Simulation summary

| Formula | Symmetry | System | Functional | Remark | Result |
|---|---|---|---|---|---|
| Al7BN8 | Cm | Gd on Al's site, an ordered alloy, on the 4b site with 4 N neighbours at a mean 1.90 Å | r2SCAN | this charge state isn't settled | shortest Gd–N separation, defect charge +3 2.15 Å; Gd off-site displacement, q = +3 0.91 Å |
| anosovite-type N5Ta3 | - | Gd dopant on a Ta site (Gd_Ta), Wyckoff position 4c, coordinated by 6 N at an average distance of 2.08 Å | DD-RSH-CAM | this charge state isn't settled | shortest Gd–N separation, defect charge +2 2.31 Å; Gd off-site displacement, q = +2 0.30 Å; shortest Gd–N separation, defect charge +1 2.30 Å; Gd off-site displacement, q = +1 0.27 Å; shortest Gd–N separation, defect charge -2 2.21 Å; Gd off-site displacement, q = -2 0.02 Å |